Computed values

The reaction O-H* + Ru(EtCp)(NC4H4) → O-Ru(NC4H4)* + EtCpH (Ru(EtCp)(NC4H4) = (ethylcyclopentadienyl)(pyrrolyl)ruthenium) on a-TiO2 slab with 4.1 surface OH per nm² (cell footprint 1.46 nm², gas pressure set to 10 Pa) was studied in transition-state theory on r2SCAN+rVV10 (remark: this method missed its lab check on sticking probabilities; one patch of a glass that a learned potential made; the saddle may be that of another motion; with estimated vibrations), where its log10 of the prefactor of the reaction from the adsorbed state in s⁻¹ (250 °C) equals 13.2 and its log10 of the rate constant of the reaction from the adsorbed state in s⁻¹ (250 °C) equals -5.8.
An O atom (bonded to C, and to Ti of the surface; O-C 1.17 Å, O-surface Ti 2.50 Å) of intact adsorbed tricarbonyl(2,3-dimethylbutadiene)ruthenium on bare TiN (100) substrate (areal coverage of 0.86 per square nanometer) was studied in r2SCAN ΔSCF on r2SCAN+rVV10 geometries (remark: its lab check passed, but had no case like this), where its core-level O 1s binding energy (from the Fermi level, calibrated to one measured line) equals 533.43 eV.
Within RPBE + Boltzmann transport, Ni2Ga3 (P-3m1, No. 164) (remark: the same calculation in r2SCAN missed its lab check) is found to have a phonon-limited resistivity at 373 K (along a) of 10.2 μΩ cm, a phonon-limited resistivity at 373 K (along c) of 15.4 μΩ cm and a phonon-limited resistivity at 373 K (averaged over directions) of 11.5 μΩ cm.
Within r2SCAN+rVV10, the etch step (*O)4Si + HF(g) + NH3(g) → (*O)3SiF + *OH + NH3(g) (HF breaking the Si-O back bond, with NH3 as the proton's relay) on bare α-quartz SiO2(0001), closed by siloxane bridges (1.44 nm² surface cell) (remark: the saddle covers only part of the step) is found to have a Si-F distance at the transition state (a bond that the reaction forms) of 2.11 Å, a N-H distance at the transition state (a bond that the reaction forms) of 1.29 Å, a O-H distance at the transition state (a bond that the reaction forms) of 2.42 Å, a F-H distance at the transition state (a bond that the reaction breaks) of 1.14 Å, a N-H distance at the transition state (a bond that the reaction breaks) of 1.02 Å and a Si-O distance at the transition state (a bond that the reaction breaks) of 1.63 Å.
Within RPBE, off-center substitutional O at the Pt site in PtAl2 (Fm-3m, No. 225) (remark: not checked against measurements) is found to have a formation energy relative to that of O's most stable site (extreme Pt-rich limit, where a native defect costs no energy) of 0.09 eV, a formation energy relative to that of O's most stable site (extreme Al-rich limit, where a native defect costs no energy) of 0.00 eV and a formation energy relative to that of O's most stable site (chemical potentials midway between their two extremes) of 0.00 eV.
Tricarbonyl(trimethylenemethane)ruthenium adsorbed on a full inhibitor layer of acetylacetone (enol) (bound by Hacac + OH* → C5H7O2* + H2O; 3.3 per nm²), less one molecule per cell, on a-HfO2 slab with 6.7 surface OH per nm² (1.19 nm² supercell) was studied in optB88-vdW//r2SCAN+rVV10 (remark: not checked against measurements; one patch of a glass that a learned potential made), where its molecular adsorption energy (negative if bound) equals -0.66 eV.
tetragonal (P42/nmc) Hf0.5Zr0.5O2 with Ca on 6.25% of the cation sites and compensating vacancies on 3.12% of the O sites (stress-free, one quasi-random Hf15Zr15Ca2O62 cell) was studied in GGA-PBEsol (remark: the same calculation in r2SCAN+rVV10 missed its lab check; the tetragonal cell is distorted, and is tetragonal only on average), where its energy relative to the polar Pca21 phase equals -19.0 meV per formula unit.
SiI2(CH3)2 adsorbed on the Cu (111) facet was studied in detailed balance with unit sticking on optB88-vdW//rev-vdW-DF2 (remark: the same calculation in rev-vdW-DF2 missed its lab check on binding energies), where its log10 of the desorption rate constant in s⁻¹ (200 °C) equals 8.3, its log10 of the desorption rate constant in s⁻¹ (300 °C) equals 9.7 and its log10 of the desorption rate constant in s⁻¹ (400 °C) equals 10.7.
SrCu2Si2 (I4/mmm, No. 139) was studied in RPBE (remark: not checked against measurements), where its Fermi surface area summed over both spins equals 23.7 Å⁻², its mean Fermi velocity equals 8.15 ×10⁵ m/s and its density of states at the Fermi level equals 0.331 states/(eV atom).
tetragonal (P42/nmc) ZrO2 with Sn on 6.25% of the cation sites (stress-free, one quasi-random Zr30Sn2O64 cell) was studied in HSE06 (remark: the same calculation in r2SCAN+rVV10 missed its lab check), where its mean static permittivity (at fixed strain) equals 59.0, its lowest principal static permittivity (at fixed strain) equals 18.4, its middle principal static permittivity (at fixed strain) equals 77.7 and its highest principal static permittivity (at fixed strain) equals 81.1.
An O atom (bonded to 1 In and 2 Ga at 1.80 to 2.14 Å) in amorphous In-Ga-Zn oxide (In:Ga:Zn = 1:4:1) (defect-free, quenched sample 1) was studied in HSE06 on r2SCAN geometries (remark: such values missed their lab check; a learned potential made the glass), where its quadrupole coupling C_Q of ¹⁷O equals 5.70 MHz.
Within PBEsol on rescaled r2SCAN geometries (VASP), tin replacing aluminum at the intrinsic stacking fault on the (111) plane in Al (Fm-3m, No. 225) (ΔE = E(site) − E(bulk site)) (remark: not checked against measurements) is found to have a site energy (1.2 Å from the fault's middle, in hexagonal stacking) of -0.086 eV and a site energy (3.5 Å from the fault's middle, in cubic stacking) of -0.011 eV.
Within B2GP-PLYP-D3(BJ)//ωB97X-D3(BJ), the gas-phase ion-pair formation e⁻ + CuCp(C2H4) → Cu(C2H4)⁺ + Cp⁻ + e⁻ (remark: not checked against measurements) is found to have a thermochemical threshold energy at 0 K of 8.06 eV.
Within r2SCAN+rVV10, thiophene adsorbed on bare Cu2O(111) (not dissociated, surface concentration 0.81E14 cm-2) is found to have a deformation energy of the surface of 0.52 eV, a deformation energy of the adsorbate of 0.13 eV, an interaction energy of the deformed adsorbate and surface of -2.04 eV and a nonlocal dispersion term of the adsorption energy of -0.42 eV.
The band of the Ge-Si stretch of SiH2 bonded to Cl and Ge (mixed with the motion of the slab's own bonds; one mode per cell) at the reacting site before the step SiH2Cl* → SiH* + HCl(g) (at two bonded surface atoms (Ge-SiH2Cl and Ge-H)) on Si(110) covered with hydrogen except at the reacting site (cell area 1.3 nm²) was studied in r2SCAN+rVV10, where its mean length of the stretching bonds equals 2.390 Å and its Cartesian force constant between the bond's two atoms (along the bond) equals 8.1 eV/Å².
Within PBE0-D3(BJ), the gas-phase reaction AlCl3(NH2Me) → AlCl3 + MeNH2 (remark: this method missed its lab check) is found to have a bond dissociation enthalpy at 298 K of 175.0 kJ/mol and a reaction entropy at 298 K and 1 bar of 155 J/(mol K).
Within r2SCAN ΔSCF on r2SCAN+rVV10 geometries, a Cl atom (in ClSi; bonded to Si) of reacted SiH3Cl (split into ClSi (on Ir and O), 2 × H (on Ir) and OH (with O from the slab, with no bond to the surface)) on Ir(111), with a quarter layer of O in fcc hollows (2×2) (coverage 0.98 per nm²) (remark: its lab check passed, but had no case like this; other products may be lower) is found to have a core-level Cl 2p3/2 binding energy (from the Fermi level, calibrated to one measured line) of 198.72 eV.
Within r2SCAN-D4//ωB97X-D3(BJ), dissociative electron attachment to gas-phase Ga(OH)3 producing Ga(OH)2⁻ and OH (remark: not checked against measurements) is found to have a thermochemical threshold energy at 0 K of 2.20 eV.
Within HSE06 on r2SCAN geometries, a Zn atom (neighbours O at 1.97, 2.05, 2.05 and 2.09 Å; H at 1.72 Å; nearest metal In at 2.91 Å; 1.72 Å from the defect) at interstitial H (charge -1; as H on metal; nearest metals Zn at 1.7 Å, In at 1.8 Å, Zn at 2.8 Å, In at 2.8 Å and Ga at 2.9 Å) in amorphous InGaZnO4 (remark: such values missed their lab check; a learned potential made the glass; usually not the lowest form at this charge) is found to have a quadrupole coupling C_Q of ⁶⁷Zn of 21.1 MHz and a field-gradient asymmetry η of 0.75.
The reaction Si-H + H2 → Si-H + H2 of one molecule with one Si-H bond in hydrogenated amorphous silicon nitride (SiN:H) with 20% H (modelled as Si44N62H26) (at one 1.49 Å bond picked for a low transition state, with the attacked Si bonded to 1 H and 3 N, and the leaving H to 1 Si) was studied in transition-state theory on r2SCAN+rVV10 (remark: not checked against measurements; the glass is a bond-switching model; other bonds change too; may be several orders of magnitude too high; no tunnelling or back reaction), where its log10 of the rate constant in s⁻¹ (once the molecule is beside the bond, 25 °C) equals -23.4 and its log10 of the rate per bond in s⁻¹ (in equilibrium with the gas at 1 bar, 25 °C) equals -29.2.
a free-standing (100) film of 4 cation layers cut from cubic (Fm-3m) ZrO2 (bare) was studied in LDA on r2SCAN+rVV10 geometries (remark: not checked against measurements), where its energy of the crystal that it was cut from relative to the bulk monoclinic (P21/c) phase equals 94.9 meV per cation.
Within harmonic transition-state theory on RPBE//rev-vdW-DF2, the reaction SiHN(C(CH3)(NCH(CH3)2))(CH(CH3)2)* → iPr-amd* + SiH* on Ni/Si-terminated NiSi(111) (iPr-amd: N,N'-diisopropylacetamidinate) (remark: the saddle has no imaginary mode on a rigid slab) is found to have a log10 of the backward rate constant in s⁻¹ (300 °C, per site at unit coverages) of 1.7.
an Mg adatom on suspended graphene with a double vacancy in which 4 of the edge carbons are substituted by O was studied in rev-vdW-DF2 on r2SCAN+rVV10 geometries (remark: the same calculation in r2SCAN+rVV10 missed its lab check; the top is a crossing of two electronic states; may not be converged), where its energy relative to the free atom (at the transition state for passing through) equals -0.19 eV and its energy relative to an adatom on the pristine sheet (at the transition state for passing through) equals -0.04 eV.
Within r2SCAN+rVV10, the reaction SiH4(g) → SiH3* + H* (dissociative adsorption) at the two atoms of one dimer (bare Si and bare Si) on clean Si(001)-2×1, with one Ga atom just under the site (2.36 nm² cell) is found to have a Si-Si distance at the transition state (a bond that the reaction forms) of 2.78 Å, a H-Si distance at the transition state (a bond that the reaction forms) of 1.58 Å, a Si-H distance at the transition state (a bond that the reaction breaks) of 1.76 Å and a lower bound on the transition state's imaginary frequency of 188 cm-1.
A germanium substitutional on nitrogen in wurtzite GaN (P63mc, No. 186) (total magnetic moment 0 μB for q = +5 and 1 μB for q = +4, metastable configuration at q = +4) was studied in DD-r2SCAN (remark: it has rearranged away from the named sites; the same atoms are lower as another defect; one charge is never the lowest (negative U); an unsure charge correction; such values missed their lab check), where its vertical emission energy if radiative (electron capture at charge +5) equals 1.20 eV and its vertical photoionization energy (hole release from charge +5) equals 2.49 eV.
The reaction N-AlEt2* + H → N-AlEt(CH2CH2)* + H2 (hydrogen abstraction by a radical; following N-H* + AlEt3 → N-AlEt2* + C2H6; the grafted Al is bonded to one N and one NH2 of the surface) on AlN(10-10), with one NH2 on each top Al and one H on each top N (0.93 nm² cell) was studied in rev-vdW-DF2//r2SCAN+rVV10 (remark: not checked against measurements), where its reaction energy (from the separated reactants to the separated products) equals -0.56 eV, its reaction energy (from the separated reactants to the adsorbed products, before desorption) equals -0.65 eV and its desorption energy of the gaseous product equals 0.08 eV.
Within HSE06 on r2SCAN geometries, an In atom (bonded to 6 O at 2.06 to 2.38 Å) in amorphous In-Zn oxide (In:Zn = 1:1) (defect-free, quenched sample 1) (remark: such values missed their lab check, which had only other elements; a learned potential made the glass; the sign means little, as η is near 1) is found to have a quadrupole coupling C_Q of ¹¹⁵In of -74 MHz.
Within PBE0-D3(BJ), gaseous SiF is found to have a Si-F distance (centre to ligand) of 1.612 Å, an intrinsic atomic orbital charge on the central Si of 0.53 e and a Bader charge on the central Si of 0.88 e.
Within harmonic transition-state theory on optB88-vdW//rev-vdW-DF2, CH3CNHCH(ads) → CH3CNHC(ads) + H(ads) on the Rh(111) surface (remark: the same calculation in rev-vdW-DF2 missed its lab check on barriers) is found to have a log10 of the forward rate constant in s⁻¹ (200 °C) of 6.2, a log10 of the forward rate constant in s⁻¹ (300 °C) of 7.5, a log10 of the forward rate constant in s⁻¹ (400 °C) of 8.4 and a log10 of the backward rate constant in s⁻¹ (300 °C, per site at unit coverages) of 8.2.
Within ωB97X-D3(BJ), gaseous MgCp(SMe)⁻ (doublet, anion of: (cyclopentadienyl)(methanethiolato)magnesium) is found to have a shortest Mg-C distance (center to ligand) of 2.427 Å, a longest Mg-C distance (center to ligand) of 2.503 Å, a Mg-S distance of 2.405 Å and a Cp-Mg-S angle of 121 degrees.
a neutral Cl atom interacting with a neutral Ar atom in vacuum (state: lowest found, ratio: interaction energy / unscreened nuclear repulsion energy) was studied in scalar-relativistic r2SCAN (remark: not checked against measurements), where its screening function (1.6 Å apart) equals 0.00329, its screening function (1.8 Å apart) equals 0.00181, its screening function (2 Å apart) equals 0.000933, its screening function (2.2 Å apart) equals 0.000439, its screening function (2.4 Å apart) equals 0.000181 and its screening function (2.6 Å apart) equals 5.54e-05.
Within rev-vdW-DF2//r2SCAN+rVV10, the reaction [C3H7O]* + Hf(NMe2)4 → NMe2* + [C3H7O]Hf(NMe2)3 (Hf(NMe2)4 = tetrakis(dimethylamido)hafnium) at a full inhibitor layer of isopropanol (bound by iPrOH → C3H7O* + ½ H2; 3.8 per nm²) on bare (0001) face of ruthenium (1.57 nm² supercell) (remark: not checked against measurements; the top may be a constrained point on the way into the layer) is found to have a transition-state energy (relative to the separated reactants) of 1.02 eV.